crystal	symmetry	case	theory	remark	result
Al(C2H5)2* + RuCl4* → Al(C2H5)2Cl* + RuCl3* on RuAl(100) (Al termination)	-	-	rev-vdW-DF2	-	breaking Ru-Cl bond distance at the TS 2.73 Å; Al-Cl bond length in the transition state (forming bond) 2.63 Å; imaginary frequency of the transition state (magnitude, rigid slab) 111 cm^-1; q_Bader(ads) at the TS -2.64 e; ZPE difference between transition state and initial state -0.02 eV
β-Si3N4 (0001) surface with NH2 and NH densities of 6.0 and 6.0 nm⁻², respectively	-	reaction N-H* + ZrCp(NMe2)3 → N-Zr(C5H5)(NMe2)2* + HNMe2 (first ligand exchange), 1.50 nm² simulation cell	RPBE//r²SCAN+rVV10	r2SCAN+rVV10 missed its lab check on barriers	activation barrier from the adsorbed state 1.95 eV; E_TS relative to separated reactants 2.45 eV; reverse barrier height with respect to the products in their adsorbed state 0.12 eV
Σ65 (810)[001] symmetric tilt grain boundary in fcc Cu	-	-	PBEsol	not checked against measurements; a lower structure may exist; may depend on the cell's size	work of separation 3.03 J m⁻²
InGaZnO4 with an amorphous structure	-	H atom (neighbours Zn at 1.71 Å (which has 3 O), In at 1.89 Å (4 O); nearest O at 2.59 and 2.71 Å) at interstitial H (charge -1; as H on metal; nearest metals Zn at 1.7 Å, In at 1.9 Å, Zn at 2.7 Å, In at 2.9 Å and Ga at 3.3 Å)	LAK on r²SCAN geometries	such values missed their lab check, which had only other elements; a learned potential made the glass; usually not the lowest form at this charge; includes a lasting rearrangement of the glass	electric quadrupole coupling constant C_Q of the ²H nucleus 0.071 MHz; EFG asymmetry parameter η 0.11
rhombohedral YOF	R-3m	Ga on Y's site	r²SCAN with HSE06 band edges	the host's gap may be too narrow; the carriers probably lie mostly on the host's atoms	E(0/−2) - E_VBM 4.98 eV; E_CBM - E(0/−2) 1.66 eV
As2Se3	C2/m	C_{Se} defect, 4i Wyckoff site, 3 As neighbours, mean distance 2.64 Å, most favourable growth conditions, Δμ_C = 0 eV and Δμ_Se = -0.2 eV relative to the elemental phases	r²SCAN+rVV10 with HSE06 band edges	not checked against measurements	formation energy in the 0 charge state with the Fermi level at the valence band maximum 3.68 eV; formation energy in the -3 charge state with the Fermi level at the valence band maximum 4.89 eV; formation energy in the -4 charge state with the Fermi level at the valence band maximum 5.44 eV
gas-phase dissociation In(CH2Ph)Cl2⁻ → In(CH2Ph)Cl⁻ + Cl	-	-	ωB97M-V//ωB97X-D3(BJ)	not checked against measurements	E_diss at 0 K 3.26 eV
the reaction NH* → H* + N* on Hf/N-terminated HfN(100)	-	-	harmonic transition-state theory on rev-vdW-DF2	this method missed its lab check on barriers; the program warned about an electronic state	log10 of the forward rate constant in s⁻¹ at 200 °C -8.2; log10 of the forward rate constant in s⁻¹ at 300 °C -4.6; log10 of the forward rate constant in s⁻¹ at 400 °C -2.1; log10 k_b (s⁻¹ per site, unit coverages) at 300 °C 3.5
HF adsorbed on the Ru(0001) surface precovered with 5.9 × 10^14 I atoms/cm²	-	periodic surface cell of 1.02 square nanometres	rev-vdW-DF2	this method missed its lab check on clean surfaces	adsorption energy E_ads (negative = bound) -0.32 eV; E_ads − E_ads(clean surface), positive if weaker -0.10 eV
bare Ir(111)	-	C atom (bonded to 2 H and O, and to Ir of the surface) of intact adsorbed HCHO, coverage 0.98 per nm²	RPBE ΔSCF on r²SCAN+rVV10 geometries	at best metastable, as a reacted form is lower	C 1s binding energy (referenced to the Fermi level, calibrated to one measured line) 284.40 eV
the gas-phase ion-pair formation e⁻ + Sc(MeCp)3 → Sc(MeCp)2⁺ + MeCp⁻ + e⁻	-	-	ωB97M-V//ωB97X-D3(BJ)	not checked against measurements	0 K thermochemical limit for the reaction 6.38 eV
MgGa	I41/a	DFT-r2SCAN optimised crystal structure	r²SCAN + Boltzmann transport with a constant relaxation time	this method missed its lab check on Hall coefficients for a constant mean free path	low-field ordinary Hall constant at 295 K for a field applied along the a direction (positive if hole-like) 0.065 ×10⁻¹⁰ m³/C; low-field ordinary Hall coefficient R_H at 295 K for B ∥ c 1.96 ×10⁻¹⁰ m³/C; directionally averaged low-field Hall coefficient R_0 at T = 295 K 0.696 ×10⁻¹⁰ m³/C
Ti(CH3C(CH2)CH3)Br3 on Al-terminated Al3Ti(110)	-	-	rev-vdW-DF2	some starts fell apart, so it may be short-lived	r_max(C–C), adsorbate-internal bonds 1.55 Å
3C-SiC	F-43m	Ti on C's site, charge +2, Ti relaxed off the site, like an interstitial beside a vacancy	r2SCAN	-	on-site spring constant k_min of titanium in the most compliant direction 23.6 eV/Å²; intermediate principal value of the onsite force-constant tensor Φ_ii of the titanium atom 32.7 eV/Å²; on-site force constant of Ti along the stiffest direction 32.7 eV/Å²
gas-phase reaction ZnH(CF3) → Zn(CF3) + H	-	-	a collision-limit estimate on ωB97M(2)//PBE0-D3(BJ)	not checked against measurements	maximum possible log10 k∞ at 200 °C, k∞ in s⁻¹ -20.1; maximum possible log10 k∞ at 300 °C, k∞ in s⁻¹ -13.7; maximum possible log10 k∞ at 400 °C, k∞ in s⁻¹ -9.2
gas-phase dissociative ionization e⁻ + GeH(OMe)2 → Ge(OMe)2⁺ (rearranged) + H + 2 e⁻	-	-	PBE0-D3(BJ)//ωB97X-D3(BJ)	not checked against measurements	0 K thermochemical limit for the reaction 9.91 eV
Si36N22C28H54 model of a-SiCN:H at 39 at% H	-	reaction Si-H + CH3OH → Si-OCH3 + H2 of one molecule with one Si-H bond, at one Si–H bond of length 1.5 Å chosen for a low saddle-point energy, with nearest neighbours 2 H, 1 N and 1 C for the attacked atom and 1 Si for the leaving atom	r²SCAN+rVV10	this method missed its lab check on reaction energies; the glass is a bond-switching model	reaction energy (relative to the gas-phase molecule and pristine glass, by-product in the gas phase, negative if exothermic) -1.13 eV
lone Ru ad-atom on Ta(110)	-	-	transition-state theory on r²SCAN+rVV10	this method missed its lab check on barriers	per-path rate constant for hopping in the lowest-barrier direction at 25 °C 6.3 s⁻¹; per-path rate constant for hopping in the lowest-barrier direction at 100 °C 1200 s⁻¹; per-path rate constant for hopping in the lowest-barrier direction at 250 °C 510000 s⁻¹; per-path rate constant for hopping in the lowest-barrier direction at 400 °C 1.4e+07 s⁻¹
gaseous Hf(NH2)(NMe2)3	-	name: amidotris(dimethylamido)hafnium	B2GP-PLYP-D3(BJ)//ωB97X-D3(BJ)	not checked against measurements	IE_v 7.60 eV; IE_ad 6.95 eV
Si46N32C26H28 model of a-SiCN:H at 21 at% H	-	one NH3 molecule, TS geometry, bottleneck site of one supercell, within a ring formed by 11 Si, 5 C and 6 N atoms, centred 1.79 Å from the closest atom of the undistorted network, shortest contact H···N = 1.85 Å	r²SCAN+rVV10	the glass is a bond-switching model; for the intact gas, which may also react with the glass	7th highest harmonic frequency of the guest (host atoms fixed) 430 cm^-1; 8th highest harmonic frequency of the guest (host atoms fixed) 390 cm^-1; 9th highest harmonic frequency of the guest (host atoms fixed) 320 cm^-1; 10th highest harmonic frequency of the guest (host atoms fixed) 250 cm^-1; 11th highest harmonic frequency of the guest (host atoms fixed) 140 cm^-1
2H-WS2 (P63/mmc) with V on 12.5% of the W sites (2.3×10²¹ cm⁻³)	-	bulk layered crystal, periodic array of neutral dopants, at the undoped r2SCAN+rVV10 lattice, no spin-orbit coupling	TASK on r²SCAN+rVV10 geometries	not checked against measurements	mean energy of the lowest majority-spin V d level in the valence band (above the valence band edge) -1.27 eV; bottom of the lowest majority-spin V d level in the valence band (above the valence band edge) -1.47 eV; top of the lowest majority-spin V d level in the valence band (above the valence band edge) -1.08 eV; filling of the lowest majority-spin V d level in the valence band 100 %; share on V of the lowest majority-spin V d level in the valence band 33 %
vacancy-compensated Mg-doped Pca2₁ ZrO2, Mg on 3.12% of cation sites and vacancies on 1.56% of O sites	-	(001) epitaxial film, biaxial strain of 0%, alloy modelled by one Zr31MgO63 SQS, spatially uniform switching via a tetragonal structure	r²SCAN+rVV10	not checked against measurements	ferroelectric switching energy barrier 32.5 meV per formula unit; total energy change on polarization reversal with the dopant configuration frozen 7.9 meV per formula unit; P_s = ΔP/2 along the c axis 49.4 μC cm⁻²
single Ru atom on suspended single-layer 1T-TiS2 with one V_S in the top face	-	-	rev-vdW-DF2 on r²SCAN+rVV10 geometries	the same calculation in r2SCAN+rVV10 missed its lab check; a lower state that displaces an atom of the sheet isn't counted	E_sheet + E_free atom − E_sheet+atom at the most stable site 5.58 eV; energy of the lowest-energy site referenced to the adatom on the pristine sheet -0.16 eV
amorphous multicomponent oxide with In, Ga and Zn cations in a mole ratio of 5:1:6	-	Zn atom (neighbours O at 1.95, 2.07 and 2.17 Å; H at 1.65 Å; nearest metal Zn at 2.80 Å; 1.65 Å from the defect) at an O vacancy holding one H (charge 0; as H on metal; the missing O was bonded to 1 In and 3 Zn; nearest metals Zn at 1.9 Å, Zn at 2.0 Å, In at 2.2 Å, Zn at 2.2 Å and Zn at 3.1 Å)	r2SCAN	not checked against measurements; a learned potential made the glass; it may ionize in a larger cell; the isotropic part lacks core polarization; this form is never the stable one in HSE06	contact hyperfine coupling to the Zn-67 nucleus 104 MHz; principal ⁶⁷Zn HFCC (smallest in magnitude) 97.0 MHz; intermediate-magnitude principal value of the ⁶⁷Zn hyperfine tensor 98.0 MHz; ⁶⁷Zn HFC tensor principal value of greatest magnitude 118 MHz